DFT results

At the ωB97M-V//PBE0-D3(BJ) level, gaseous Co(tfac)2 (tfac: trifluoroacetylacetonato) shows an energy of the doublet relative to the quartet of 40.9 kJ/mol.